Calculated properties

| crystal | space group | system | method | remark | electron affinity [eV] | lab value |
|---|---|---|---|---|---|---|
| V4GaS8 | F-43m | (001) surface, 4.8 Å film | r2SCAN meta-GGA | doubtful | 5.07 | - |
| In2CdSe4 | I-42m | (101) surface, 15.9 Å thick layer | revTPSS | - | 4.85 | - |
| HfOS | P213 | (001) surface, 11.3 Å film | DFT (PBEsol) | - | 3.09 | - |
| CdCl2 | R-3m | sheet, layer count 1 | PBEsol+D3 | - | 4.03 | - |
| Al2InPAs2 | Imm2 | (100) surface, 6.1 Å thick layer | rSCAN | - | 4.91 | - |
| CsAuO | Cmcm | (100) surface, 8.7 Å film | r2SCAN meta-GGA | - | 1.56 | - |
| Cu3InO2 | R-3m | (0001) surface, 6.5 Å thick layer | DFT (PBEsol) | - | 3.91 | - |
| Zn2PBr | P3m1 | sheet, 2 ML | PBE+D3(BJ) | doubtful | 3.95 | - |
| rhombohedral GeTe | - | (11-20) surface, 8.4 Å thick layer | DFT (PBEsol) | - | 4.09 | GeTe (R3m): electron affinity = 4.2 eV (2e+20 carriers per cm³, from Al-Al2O3-GeTe junction, tunnelling) |
| WMgSr2O6 | I4/m | (100) surface, 11.1 Å thick layer | DFT-LDA | - | 3.71 | - |
| SnHfO4 | C2/m | (110) surface, 11.3 Å thick layer | DFT (PBEsol) | - | 4.93 | - |
| Cd4MgSe2Te3 | I-4m2 | (100) surface, 9.0 Å thick layer | r2SCAN meta-GGA | - | 3.74 | - |
| ordered CdSe0.8Te0.2 | I-4m2 | (100) surface, 4.5 Å thick layer | optB88-vdW | - | 3.79 | - |
| ordered InSe0.5S0.5 | - | sheet | DFT (PBEsol) | doubtful | 4.57 | - |
| Ca2NCl | R-3m | (11-20) surface, 5.4 Å film | HSE06@PBE | - | 1.89 | - |
| chalcopyrite GaAgS2 | I-42d | (110) surface, 8.2 Å thick layer | HSE06@PBE | - | 4.14 | - |
| LaSbTe | P4/nmm | (101) surface, 7.9 Å thick layer | optB88-vdW | - | 4.90 | - |
| AlGa4PAs4 | Imm2 | (100) surface, 8.0 Å thick layer | DFT (PBEsol) | doubtful: the k-points may have missed a band edge, or a crossing of bands | 4.14 | - |
| HfSe2 | P63/mmc | sheet, 3 ML | DFT-LDA | - | 5.93 | - |
| Li2GaAlO4 | C2/m | (010) surface, 5.7 Å film | r2SCAN+rVV10 | - | 2.83 | - |
| Sn3Se2S2O2 | - | sheet | DFT (PBE) | - | 4.62 | - |
| In3PSb2 | Imm2 | (010) surface, 20.1 Å film | DFT (PBEsol) | - | 4.37 | - |
| WS2 | - | sheet | HSE06 hybrid DFT | - | 3.54 | - |
| CrPS4 | - | sheet | DFT (PBEsol) | - | 4.99 | - |
| SiGe2N4 | P21/m | (010) surface, 6.0 Å thick layer | PBE0@PBE | - | 4.10 | - |
| 4H-GaSe | - | sheet, layer count 1 | rev-vdW-DF2 | - | 4.13 | GaSe (phase not stated): electron affinity = 3.35 eV |
| SnSi2Ge3 | Pmn21 | (100) surface, 8.2 Å thick hydrogen-passivated film | HSE06@PBE | - | 3.12 | - |
| ordered GaSe0.5S0.5 | P3m1 | sheet, layer count 1 | HSE06@PBE | doubtful | 3.55 | - |
| Sc2F3Br3 | R3 | sheet, 5 layers | DFT-LDA | doubtful | 3.70 | - |
| ordered AlTe0.5Se0.5 | R3m | sheet, 4 ML | HSE06 hybrid DFT | doubtful: the run may have ended in a false, metastable or unconverged electronic or spin state | 3.44 | - |
| Zn5Se4Te | R3m | (11-20) surface, 8.0 Å film | DFT-LDA | - | 3.91 | - |
| ordered Mg0.5Zn0.5Se | P63mc | (10-10) surface, 10.8 Å thick layer | HSE06 hybrid DFT | - | 3.68 | - |